First-principles data

We ran r2SCAN meta-GGA on NaTiO(BO<sub>3</sub>) (No. 188) and found that its formation enthalpy is -2.8 eV per atom.